Simulation summary

r²SCAN gives neutral Nb on the Al site (next to 6 Al and 8 Ru) in monoclinic Nb2Ru7Al5 (space group P2/m) (28-atom supercell, elemental reference states) a defect formation energy of 0.2 eV.
GGA-PBEsol predicts that a neutral Sn self-interstitial in trigonal ordered Sn0.5Ge0.4375Si0.0625 (space group P3m1) (48-atom supercell, elemental reference states) has a defect formation energy of 1.1 eV.
r²SCAN gives a neutral missing I atom in monoclinic RbGeBr2I (space group P21/m) (30-atom supercell, elemental reference states) a defect formation energy of 2.3 eV.
MACE-MPA-0 (machine-learned potential) predicts that a neutral Hg vacancy (next to 3 Se and 1 Te) in Cd4Hg2Se5Te (space group Cm) (36-atom cell, from the pure elements) has a defect formation energy of 1.0 eV.
LAK predicts that neutral Mo on the Zr site in cubic Zr2MoRh (space group Fm-3m) (32-atom supercell, elemental reference states) (remark: doubtful: it includes the strain energy of another functional's geometry) has a defect formation energy of 0.3 eV.
GGA-PBEsol gives a neutral Hg-on-Se antisite (site 3 of 4) in HgZn5Se6 (space group R3) (24-atom cell, from the pure elements) a defect formation energy of 3.6 eV.
HSE gives neutral Ge on the Te site (site 1 of 5) in trigonal Sn4Ge2STe5 (space group P3m1) (36-atom supercell, elemental reference states) (remark: doubtful: it includes the strain energy of another functional's geometry) a defect formation energy of 1.3 eV.
HSE predicts that a neutral missing P atom (site 1 of 2) in monoclinic Y8P3S4 (space group C2/m) (30-atom supercell, elemental reference states) (remark: doubtful: it includes the strain energy of another functional's geometry) has a defect formation energy of 4.2 eV.
GGA-PBEsol gives a neutral Ti vacancy (site 3 of 3) in Ti6RuAlC4 (space group P-6m2) (48-atom cell, from the pure elements) a defect formation energy of 8.0 eV.
MACE-MPA-0 (machine-learned potential) gives neutral Rh on the Ga site (next to 4 Fe and 8 Rh) in tetragonal FeRh4AuGa2 (space group P4/mmm) (32-atom supercell, elemental reference states) a defect formation energy of 2.5 eV.
GGA-PBEsol predicts that a neutral missing Ru atom in tetragonal MgRuFeP2 (space group I-4m2) (25-atom supercell, elemental reference states) has a defect formation energy of 1.3 eV.
LDA gives neutral S on the Sn site in triclinic PbSnS2 (space group P-1) (32-atom supercell, elemental reference states) (remark: doubtful: it includes the strain energy of another functional's geometry) a defect formation energy of 1.4 eV.
GGA-PBEsol gives a neutral missing Ti atom (site 3 of 5) in monoclinic ordered Zr0.25Ti1.75C (space group Pm) (36-atom supercell, elemental reference states) a defect formation energy of 4.8 eV.
r²SCAN+D3(BJ) predicts that neutral Hg on the Te site (site 5 of 5) in monoclinic ordered Cd0.8Hg0.2Te (space group Cm) (30-atom supercell, elemental reference states) has a defect formation energy of 2.6 eV.
r²SCAN+D4 predicts that neutral Te on the Se site (site 1 of 4) in trigonal GaAlTeSe (space group P3m1) (48-atom supercell, elemental reference states) (remark: doubtful: it includes the strain energy of another functional's geometry) has a defect formation energy of 0.4 eV.
PET-OMAD-S (machine-learned potential) gives a neutral missing Al atom (next to 6 Al, 2 Mo, 2 Nb and 2 Ti) in tetragonal TiNbMoAl5 (space group P4/mmm) (32-atom supercell, elemental reference states) a defect formation energy of 2.1 eV.
r²SCAN predicts that neutral As on the In site (next to 2 As and 2 P) in orthorhombic In5Ga3P3As5 (space group Pmm2) (32-atom supercell, elemental reference states) has a defect formation energy of 2.1 eV.
HSE predicts that a neutral Ca vacancy in CaPtN (space group P42/mmc) (24-atom cell, from the pure elements) (remark: doubtful: it includes the strain energy of another functional's geometry) has a defect formation energy of 3.8 eV.
GGA-PBEsol predicts that a neutral missing Ni atom in cubic HfNi4Au (space group F-43m) (24-atom supercell, elemental reference states) has a defect formation energy of 1.7 eV.
GGA-PBEsol predicts that a neutral missing N atom (next to 1 Al and 3 Ga) in trigonal GaAl3N3As (space group P3m1) (32-atom supercell, elemental reference states) has a defect formation energy of 3.1 eV.
HSE predicts that a neutral missing Mo atom (14-fold site) in tetragonal Ta2Mo3 (space group I4/mmm) (Mo-rich limit, 25-atom supercell) (remark: doubtful: it includes the strain energy of another functional's geometry) has a defect formation energy of 4.5 eV.
WC predicts that neutral Ge on the Sn site (site 2 of 3) in orthorhombic ordered Sn0.375Ge0.25Si0.375 (space group Pmm2) (32-atom supercell, elemental reference states) has a defect formation energy of -0.1 eV.
TM predicts that neutral O in an interstitial position in tetragonal ZrPd14Au (space group P4/mmm) (32-atom supercell, elemental reference states) (remark: doubtful: it includes the strain energy of another functional's geometry) has a defect formation energy of 0.1 eV.
r²SCAN gives a neutral missing Sn atom in NaCl-type SnAs (Sn-rich limit, 32-atom supercell) (remark: doubtful) a defect formation energy of 1.2 eV.
r²SCAN gives a neutral missing Co atom in tetragonal Ta4FeCo (space group I422) (24-atom supercell, elemental reference states) a defect formation energy of 2.7 eV.
optB88-vdW gives a neutral In self-interstitial in tetragonal ordered MgIn4.5Ga0.5 (space group P4/mmm) (24-atom supercell, elemental reference states) (remark: doubtful: it includes the strain energy of another functional's geometry) a defect formation energy of 1.0 eV.
rVV10 gives a neutral Sr vacancy in SrPb2O2Cl2 (space group C2/m) (28-atom cell, from the pure elements) a defect formation energy of 7.9 eV.
PET-OMAD-S (machine-learned potential) predicts that neutral Pt on the Hf site in trigonal HfZrPtSe6 (space group P3m1) (36-atom supercell, elemental reference states) (remark: doubtful: it includes the strain energy of another functional's geometry) has a defect formation energy of 3.7 eV.
r²SCAN gives a neutral C-on-Si antisite (site 3 of 7) in Si13C (space group Imm2) (28-atom cell, C-rich) a defect formation energy of 2.2 eV.
HSE gives a neutral In vacancy in Zr6RuIn (space group R-3) (32-atom cell, from the pure elements) (remark: doubtful: it includes the strain energy of another functional's geometry) a defect formation energy of 3.7 eV.
r²SCAN+SOC predicts that a neutral missing Pt atom (site 1 of 4) in tetragonal TiPt9Pd2 (space group P4/mmm) (24-atom supercell, elemental reference states) (remark: doubtful: it includes the strain energy of another functional's geometry) has a defect formation energy of 1.5 eV.
SCAN predicts that a neutral missing Hf atom in tetragonal HfSnO4 (space group I-4m2) (30-atom supercell, elemental reference states) (remark: doubtful: it includes the strain energy of another functional's geometry) has a defect formation energy of 19.0 eV.